DFT results

| Formula | Symmetry | Case | Theory | Remark | Substitution energy E_sub [eV] |
|---|---|---|---|---|---|
| Lu2SiO5 | P21/c | H substituting for O (site 2 of 5), 1 in 20 | HSE06 hybrid DFT | - | 6.75 |
| CsSrF3 (cesium strontium fluoride) | No. 221 | O_F defect, 1 in 21 | DFT (PBEsol) | - | 4.21 |
| β-Ti3Au | Pm-3n | Nb substituting for Au, 1 in 8 | HSE06 hybrid DFT | doubtful: it includes the strain energy of another functional's geometry | 2.49 |
| AgBiF5 (silver bismuth fluoride) | No. 15 | Au_Ag defect, 1 in 4 | HSE06 hybrid DFT | doubtful: the cell isn't fully relaxed | -0.93 |